free-standing Hf0.5Zr0.5O2 slab (parent phase: tetragonal P42/nmc, orientation: (101), cation layers: 6), indexed on a 3.6 × 3.6 × 5.2 Å cell, Hf and Zr in alternate planes, with 2 H2O taken up on each face, doped with 1 Sr for Hf and 1 O vacancy per 45 Å² cell, dopants in the outermost cation layer at the face with the higher vacuum level before doping / r²SCAN+rVV10 (remark: not checked against measurements; sensitive to the arrangement of H) / Δ(ΔE_vac) on doping (higher minus lower vacuum-level face of the undoped film) -1.69 eV
tetragonal (P42/nmc) ZrO2 doped with Mg on 3.12% of the cation sites, with compensating vacancies on 1.56% and uncompensated vacancies on 3.12% of the O sites, stress-free, Zr31MgO61 SQS supercell, one configuration / r2SCAN meta-GGA (remark: the same calculation in r2SCAN+rVV10 missed its lab check) / energy relative to the polar orthorhombic Pca2_1 phase 14.3 meV per formula unit
IM2 along the aqueous-phase pathway for Si–N bond breaking by the OH⁻ anion in the Si(OH)3-NHSiH3 cluster model of silicon nitride, 4 further explicit waters, etchant at 1 mol/L, associative path; at this point: adduct / B3LYP-D4/C-PCM / r(Si–N_leaving) 2.049 Å
a shorted capacitor of polar (Pca21) HfO2 (001) between W(110) electrodes, 8 cation planes thick, bcc W strained to fit the film, abrupt single-domain model, polarization counted from cubic fluorite, with 1/2 O removed and 1/2 N added for each outermost cation at its top interface, polarized toward the top interface / RPBE on r²SCAN+rVV10 geometries (remark: not checked against measurements; includes any change in the interface's reconstruction) / energy change from the stoichiometric interface (relative to O2 and N2 at 0 K, uncorrected) 2.25 eV per O replaced